Simulation summary

AlGaPAs in Pmc21, (010)-oriented surface, thickness t = 20.4 Å; PBEsol+D3; electron affinity 4.22 eV